DFT results

monoclinic ZrO2 in P21/c, Tc on Zr's site, charge +2, spin 1/2, about C1 symmetry, nucleus: Zr with 7 O at 2.04 to 2.27 Å, 3.44 Å from the atom with the most spin
functional: DFT-HSE06
remark: hardly checked against measurements for such a metal; the isotropic part lacks core polarization
axial hyperfine parameter b of ⁹¹Zr (defined by A∥ = a + 2b): -1.84 MHz